DFT results

interstitial O in amorphous InGaZnO4 of low density (4.75 g/cm³), charge -1, with O bonded to Ga at 1.90 Å, Zn at 2.02 Å, In at 2.19 Å by r2SCAN meta-GGA (remark: a learned potential made the glass) → Bader charge of that O -1.01 e